Calculated properties

* GaN (wurtzite, P6_3mc), (0001) film, equibiaxial in-plane strain -2%, uniformly polarized single domain: r2SCAN+rVV10 (remark: not checked against measurements) d33,f along the film normal 1.31 pm/V
* wurtzite GaN with Zn on 8.33% of the cation sites and Zr on 8.33% of the cation sites, (0001) film at 0% biaxial strain, one quasi-random Ga40Zn4Zr4N48 cell, single domain: r²SCAN (remark: the same calculation in r2SCAN+rVV10 missed its lab check) d33,f along the film normal 3.40 pm/V
* wurtzite-type AlN with zinc substituted on 8.33% and titanium on 8.33% of the cation sites, (0001)-oriented film at +1% biaxial strain, single Al₄₀Zn₄Ti₄N₄₈ special quasirandom structure, monodomain: GGA-PBEsol (remark: the same calculation in r2SCAN+rVV10 missed its lab check) d33,f along the film normal 7.61 pm/V
* polar orthorhombic (Pca21) ZrO2 with La on 12.5% of the cation sites and compensating vacancies on 3.12% of the O sites, (001) film at +2% biaxial strain, one quasi-random Zr28La4O62 cell, single domain, axis 1 the long one and 3 along the polarization as counted from fluorite: GGA-PBEsol (remark: not checked against measurements; the polar phase is strongly distorted) d33,f along the film normal -3.00 pm/V
* polar o-Hf₀.₅Zr₀.₅O₂ with 3.12% of the cations replaced by Mg and 1.56% of the O sites left vacant as compensation, (111) film, +1% biaxial strain, Zr₁₆Hf₁₅MgO₆₃ SQS cell, single domain, axis 1 = long axis, axis 3 ∥ P (fluorite reference): r²SCAN (remark: not checked against measurements) d33,f along the film normal -1.51 pm/V
* wurtzite-type AlN with calcium substituted on 8.33% and zirconium on 8.33% of the cation sites, (0001)-oriented film at +1% biaxial strain, single Al₄₀Ca₄Zr₄N₄₈ special quasirandom structure, monodomain: LDA (remark: the same calculation in r2SCAN+rVV10 missed its lab check) d33,f along the film normal 8.85 pm/V
* polar o-HfO₂ with 3.12% of the cations replaced by Mg and 1.56% of the O sites left vacant as compensation, (111) film, +2% biaxial strain, Hf₃₁MgO₆₃ SQS cell, single domain, axis 1 = long axis, axis 3 ∥ P (fluorite reference): r²SCAN (remark: not checked against measurements) d33,f along the film normal -0.76 pm/V
* Y-substituted wurtzite Al₀.₇₅Sc₀.₂₅N (16.7% cation-site substitution), (0001)-oriented film at +2% biaxial strain, single Al₂₈Sc₁₂Y₈N₄₈ special quasirandom structure, monodomain: LDA (remark: the same calculation in r2SCAN+rVV10 missed its lab check) d33,f along the film normal 24.02 pm/V
* polar orthorhombic (Pca21) HfO2 with Ce on 6.25% of the cation sites, (111) film at +1% biaxial strain, one quasi-random Hf30Ce2O64 cell, single domain, axis 1 the long one and 3 along the polarization as counted from fluorite: GGA-PBEsol (remark: not checked against measurements) d33,f along the film normal -1.78 pm/V
* polar o-phase ZrO₂ (Pca2_1) doped with Al on 6.25% of cation sites, with 1.56% of the O sites vacant for charge compensation and a further 1.56% vacant uncompensated, 0 GPa, Zr₃₀Al₂O₆₂ quasirandom supercell, single configuration, single domain, 1-axis on the long axis, 3-axis on the polarization vector as defined from cubic fluorite: r²SCAN (remark: not checked against measurements) substrate-clamped piezoelectric response d33,f along c -3.80 pm/V
* wurtzite Al0.67Sc0.33N with Ga on 16.7% of the cation sites, (0001) film at +2% biaxial strain, one quasi-random Al24Sc16Ga8N48 cell, single domain: r2SCAN+rVV10 (remark: this method missed its lab check) d33,f along the film normal 17.61 pm/V
* HfO₂ (Pca2₁) doped with Ti at 12.5% of the cation sublattice, (001) film, +2% biaxial strain, Hf₂₈Ti₄O₆₄ SQS cell, single domain, axis 1 = long axis, axis 3 ∥ P (fluorite reference): GGA-PBEsol (remark: not checked against measurements) d33,f along the film normal -8.41 pm/V
* polar o-HfO₂ with 6.25% of the cations replaced by Ca and 3.12% of the O sites left vacant as compensation, (001) film, +2% biaxial strain, Hf₃₀Ca₂O₆₂ SQS cell, single domain, axis 1 = long axis, axis 3 ∥ P (fluorite reference): r2SCAN+rVV10 (remark: not checked against measurements) d33,f along the film normal -5.16 pm/V
* polar o-HfO₂ with 3.12% of the cations replaced by Sr and 1.56% of the O sites left vacant as compensation, (001) film, 0% biaxial strain, Hf₃₁SrO₆₃ SQS cell, single domain, axis 1 = long axis, axis 3 ∥ P (fluorite reference): r2SCAN+rVV10 (remark: not checked against measurements) d33,f along the film normal -3.59 pm/V
* Ga-substituted wurtzite Al₀.₆₇Sc₀.₃₃N (8.33% cation-site substitution), (0001)-oriented film at -1% biaxial strain, single Al₂₈Sc₁₆Ga₄N₄₈ special quasirandom structure, monodomain: r2SCAN+rVV10 (remark: this method missed its lab check) d33,f along the film normal 8.78 pm/V
* polar orthorhombic (Pca21) Hf0.5Zr0.5O2 with Y on 6.25% of the cation sites and compensating vacancies on 1.56% of the O sites, (001) film at 0% biaxial strain, one quasi-random Hf15Zr15Y2O63 cell, single domain, axis 1 the long one and 3 along the polarization as counted from fluorite: LDA (remark: not checked against measurements) d33,f along the film normal -4.02 pm/V